First-principles data

Formula  Space group  Theory  Remark  Result
monoclinic Ti5Nb2  C2/c  r²SCAN  the magnetic order is undecided  max. atomic moment 0.35 μ_B; volume magnetization μ_0M 0.00 T; absolute DOS spin polarization at E_F 0.00 %; energy change from FM to the most stable non-FM ordering -1 meV per magnetic atom
orthorhombic NbNiB3  Cmcm  r²SCAN  the magnetic order is undecided  max. atomic moment 0.14 μ_B; volume magnetization μ_0M 0.05 T; absolute DOS spin polarization at E_F 50 %; energy change from FM to the most stable non-FM ordering 3 meV per magnetic atom
trigonal Sc9Al3O2  P-3m1  r²SCAN  -  max. atomic moment 0.24 μ_B; volume magnetization μ_0M 0.17 T; absolute DOS spin polarization at E_F 13 %; energy change from FM to the most stable non-FM ordering 6 meV per magnetic atom
Ni3MnTe4  P-3m1  r²SCAN  -  max. atomic moment 4.21 μ_B; volume magnetization μ_0M 0.23 T; absolute DOS spin polarization at E_F 69 %; energy change from FM to the most stable non-FM ordering 35 meV per magnetic atom
tetragonal Nb2V  I4/mmm  r²SCAN  -  max. atomic moment 1.22 μ_B; volume magnetization μ_0M 0.00 T; absolute DOS spin polarization at E_F 0.00 %; energy change from FM to the most stable non-FM ordering -29 meV per magnetic atom
cubic La6In2C  Fm-3m  r²SCAN  the magnetic order is undecided  max. atomic moment 0.05 μ_B; volume magnetization μ_0M 0.05 T; absolute DOS spin polarization at E_F 12 %
orthorhombic Ta4Mo3Fe  Pmmm  r²SCAN  -  max. atomic moment 1.63 μ_B; volume magnetization μ_0M 0.00 T; absolute DOS spin polarization at E_F 0.00 %; energy change from FM to the most stable non-FM ordering -21 meV per magnetic atom
rhombohedral Fe4Pt  R-3m  r²SCAN  -  max. atomic moment 3.05 μ_B; volume magnetization μ_0M 2.23 T; absolute DOS spin polarization at E_F 46 %; energy change from FM to the most stable non-FM ordering 134 meV per magnetic atom